## H interstitial in an amorphous In-Ga mixed oxide (In:Ga = 1:2 by moles of metal), 180-atom supercell, sample 6
DD-PBE0 + transition-state theory with r²SCAN prefactors results
remark: a learned potential made the glass; the activation energy is too high, to judge by measurements
log10 of the defect's diffusivity in cm²/s (at 100 °C, Fermi level at the conduction band minimum, with trapping at charge -1): -18.3

## missing oxygen atom in amorphous In-Ga-Zn oxide with In, Ga and Zn in the atomic ratio 2:1:1, averaged over samples
HISS + transition-state theory with r²SCAN prefactors results
remark: a learned potential made the glass; not checked against measurements
log10 of the defect's diffusivity in cm²/s (at 100 °C, Fermi level at the conduction band minimum, with trapping at charge 0): -21.9
log10 of the defect's diffusivity in cm²/s (at 200 °C, Fermi level at the conduction band minimum, with trapping at charge 0): -17.5

## H interstitial in an amorphous In-Ga mixed oxide (In:Ga = 1:1 by moles of metal), 180-atom supercell, sample 5
DD-PBE0 + transition-state theory with r²SCAN prefactors results
remark: a learned potential made the glass; the activation energy is too high, to judge by measurements
log10 of the defect's diffusivity in cm²/s (charge +1, at 100 °C): -18.4
log10 of the defect's diffusivity in cm²/s (charge +1, at 200 °C): -14.7
log10 of the defect's diffusivity in cm²/s (charge +1, at 300 °C): -12.2
log10 of the defect's diffusivity in cm²/s (charge +1, at 400 °C): -10.5

## interstitial H in amorphous In-Ga-Zn oxide (In:Ga:Zn = 1:1:2), mean over samples
HSE06 (relaxed in HSE06) + transition-state theory with r²SCAN prefactors results
remark: a learned potential made the glass; the activation energy is too high, to judge by measurements
log10 of the defect's diffusivity in cm²/s (at 100 °C, Fermi level at the conduction band minimum, with trapping at charge -1): -17.3
log10 of the defect's diffusivity in cm²/s (at 200 °C, Fermi level at the conduction band minimum, with trapping at charge -1): -14.0

## H interstitial in an amorphous Ga-Zn mixed oxide (Ga:Zn = 5:1 by moles of metal), 174-atom supercell, sample 2
HSE06 (relaxed in HSE06) + transition-state theory with r²SCAN prefactors results
remark: a learned potential made the glass; the activation energy is too high, to judge by measurements
log10 of the defect's diffusivity in cm²/s (at 100 °C, Fermi level at the conduction band minimum, with trapping at charge -1): -14.8
log10 of the defect's diffusivity in cm²/s (at 200 °C, Fermi level at the conduction band minimum, with trapping at charge -1): -12.0
log10 of the defect's diffusivity in cm²/s (at 300 °C, Fermi level at the conduction band minimum, with trapping at charge -1): -10.3
log10 of the defect's diffusivity in cm²/s (at 400 °C, Fermi level at the conduction band minimum, with trapping at charge -1): -9.2

## amorphous indium gallium zinc oxide (In:Ga:Zn = 4:2:3 in atomic ratio) with interstitial hydrogen, 168-atom supercell, sample 5
r²SCAN + transition-state theory results
remark: a learned potential made the glass; the activation energy is too high, to judge by measurements
log10 of the defect's diffusivity in cm²/s (charge +1, at 100 °C): -19.4

## amorphous indium tungsten zinc oxide (In:W:Zn = 3:1:2 in atomic ratio) with interstitial hydrogen, 155-atom supercell, sample 4
HSE06 + transition-state theory with r²SCAN prefactors results
remark: a learned potential made the glass; the activation energy is too high, to judge by measurements on In-Ga-Zn oxides
log10 of the defect's diffusivity in cm²/s (charge +1, at 100 °C): -22.3
log10 of the defect's diffusivity in cm²/s (charge +1, at 200 °C): -18.0
log10 of the defect's diffusivity in cm²/s (charge +1, at 300 °C): -15.3
log10 of the defect's diffusivity in cm²/s (charge +1, at 400 °C): -13.3

## missing oxygen atom in amorphous In-Ga-Zn oxide with In, Ga and Zn in the atomic ratio 3:1:2, 168-atom supercell, sample 3
HISS + transition-state theory with r²SCAN prefactors results
remark: a learned potential made the glass; not checked against measurements; corrected for the glass's own relaxation
log10 of the defect's diffusivity in cm²/s (charge +2, at 100 °C): -22.1
log10 of the defect's diffusivity in cm²/s (charge +2, at 200 °C): -17.7
log10 of the defect's diffusivity in cm²/s (charge +2, at 300 °C): -14.8
log10 of the defect's diffusivity in cm²/s (charge +2, at 400 °C): -12.8

## amorphous indium hafnium zinc oxide (In:Hf:Zn = 3:1:2 in atomic ratio) with interstitial hydrogen, averaged over samples
HSE06 + transition-state theory with r²SCAN prefactors results
remark: a learned potential made the glass; the activation energy is too high, to judge by measurements on In-Ga-Zn oxides
log10 of the defect's diffusivity in cm²/s (charge +1, at 100 °C): -18.7
log10 of the defect's diffusivity in cm²/s (charge +1, at 200 °C): -15.0
log10 of the defect's diffusivity in cm²/s (charge +1, at 300 °C): -12.7
log10 of the defect's diffusivity in cm²/s (charge +1, at 400 °C): -11.1

## H interstitial in an amorphous In-W mixed oxide (In:W = 5:1 by moles of metal), 165-atom supercell, sample 4
HISS + transition-state theory with r²SCAN prefactors results
remark: a learned potential made the glass; the activation energy is too high, to judge by measurements on In-Ga-Zn oxides
log10 of the defect's diffusivity in cm²/s (charge +1, at 100 °C): -21.5
log10 of the defect's diffusivity in cm²/s (charge +1, at 200 °C): -17.2
log10 of the defect's diffusivity in cm²/s (charge +1, at 300 °C): -14.4
log10 of the defect's diffusivity in cm²/s (charge +1, at 400 °C): -12.5

## H interstitial in an amorphous Ga-Zn mixed oxide (Ga:Zn = 1:5 by moles of metal), 150-atom supercell, sample 7
HSE06 + transition-state theory with r²SCAN prefactors results
remark: a learned potential made the glass; the activation energy is too high, to judge by measurements
log10 of the defect's diffusivity in cm²/s (charge +1, at 100 °C): -18.8

## amorphous indium gallium zinc oxide (In:Ga:Zn = 2:2:1 in atomic ratio) with interstitial hydrogen, 168-atom supercell, sample 4
HISS + transition-state theory with r²SCAN prefactors results
remark: a learned potential made the glass; the activation energy is too high, to judge by measurements
log10 of the defect's diffusivity in cm²/s (charge +1, at 100 °C): -19.5
log10 of the defect's diffusivity in cm²/s (charge +1, at 200 °C): -15.8
log10 of the defect's diffusivity in cm²/s (charge +1, at 300 °C): -13.3

## interstitial H in loosely packed, low-density amorphous InGaZnO₄ (5.53 g/cm³), 168-atom supercell, sample 8
r²SCAN + transition-state theory results
remark: a learned potential made the glass; the activation energy is too high, to judge by measurements
log10 of the defect's diffusivity in cm²/s (charge +1, at 100 °C): -17.8
log10 of the defect's diffusivity in cm²/s (charge +1, at 200 °C): -14.3
log10 of the defect's diffusivity in cm²/s (charge +1, at 300 °C): -12.0
log10 of the defect's diffusivity in cm²/s (charge +1, at 400 °C): -10.4

## interstitial H in amorphous In-Si-Zn oxide (In:Si:Zn = 3:1:2), 145-atom sample no. 3
HSE06 (relaxed in HSE06) + transition-state theory with r²SCAN prefactors results
remark: a learned potential made the glass; the activation energy is too high, to judge by measurements on In-Ga-Zn oxides
log10 of the defect's diffusivity in cm²/s (charge +1, at 100 °C): -17.1
log10 of the defect's diffusivity in cm²/s (charge +1, at 200 °C): -13.9
log10 of the defect's diffusivity in cm²/s (charge +1, at 300 °C): -11.8
log10 of the defect's diffusivity in cm²/s (charge +1, at 400 °C): -10.3

## amorphous indium gallium zinc oxide (In:Ga:Zn = 5:1:3 in atomic ratio) with interstitial hydrogen, 168-atom supercell, sample 5
DD-PBE0 + transition-state theory with r²SCAN prefactors results
remark: a learned potential made the glass; the activation energy is too high, to judge by measurements
log10 of the defect's diffusivity in cm²/s (charge +1, at 100 °C): -21.7
log10 of the defect's diffusivity in cm²/s (charge +1, at 200 °C): -17.1
log10 of the defect's diffusivity in cm²/s (charge +1, at 300 °C): -14.2
log10 of the defect's diffusivity in cm²/s (charge +1, at 400 °C): -12.0

## oxygen vacancy (V_O) in amorphous gallium zinc oxide with Ga:Zn = 1:1, 162-atom supercell, sample 4
HSE06 + transition-state theory with r²SCAN prefactors results
remark: a learned potential made the glass; not checked against measurements; corrected for the glass's own relaxation
log10 of the defect's diffusivity in cm²/s (at 100 °C, Fermi level at the conduction band minimum, with trapping at charge 0): -27.6
log10 of the defect's diffusivity in cm²/s (at 200 °C, Fermi level at the conduction band minimum, with trapping at charge 0): -21.6
log10 of the defect's diffusivity in cm²/s (at 300 °C, Fermi level at the conduction band minimum, with trapping at charge 0): -17.9
log10 of the defect's diffusivity in cm²/s (at 400 °C, Fermi level at the conduction band minimum, with trapping at charge 0): -15.4